Simulation summary

Sc5Ge3 [P63/mcm], (10-12) surface; DFT-PBEsol; surface energy 1.44 J/m^2
Sr2(PO4)I [P21/c]; DFT-r2SCAN; formation energy from the elements -2.96 eV per atom
cassiterite (SnO₂); B3LYP; theoretical energy gap 2.83 eV [lab value: band gap = 3.5 eV (n-type electrode)]
K3YSi2O7 [P63/mcm]; DFT-r2SCAN; magnetic moment 0.00 Bohr magnetons per atom
ordered Sn₀.₇₅Ge₀.₂₅O₂(0 1 0) [Immm]; DFT-r2SCAN; surface energy 1.23 J/m^2
HfTi₂N₂(0 1 0) [Immm]; r2SCAN+rVV10; workfunction 3.18 eV
Mg3Rh4Sn [Im-3m]; DFT-r2SCAN; shear modulus G 82 GPa; E-modulus 208 GPa
Sm₂(CN₂)₃ [C2/m]; DFT-HSE06 (remark: 4f levels left out); theoretical energy gap 3.57 eV
MnGe₂S₄ [R3̄m]; r2SCAN+rVV10; formation energy from the elements -0.50 eV per atom
Ge₂As₂Se₅ [P3̄m1], C interstitial; the study of a defect (r2SCAN+rVV10, against HSE06's band edges); defect formation energy E_f (EF at midgap, most favorable chemical potentials) 2.07 eV; ΔEf of the interstitial (EF at mid-gap, μ of the pure element) 2.07 eV
Hg₈Cd₇TiTe₈S₈ [P1]; r2SCANh; magnetic moment 0.06 Bohr magnetons per atom
ordered CaSn₀.₀₆₂₅Ge₀.₉₃₇₅N₂ [I4̄]; r2SCANh; theoretical energy gap 3.90 eV
AgMgCl₃ [R3̄]; r2SCAN+rVV10; shear modulus G 10 GPa; E-modulus 27 GPa
Ca₇Ag₁₆HgTe₁₆ [C2]; DFT-PBEsol; formation energy from the elements -0.58 eV per atom
L12 TiAl3 [Pm-3m]; DFT-r2SCAN; rms Fermi velocity 6.37 10⁵ m/s; plasma frequency along the a axis 6.05 eV; plasma frequency for light polarized along b 6.05 eV; ωp (E ∥ c) 6.05 eV
TaMoB(0 2 1) [Cmcm]; DFT-r2SCAN; surface energy 3.61 J/m^2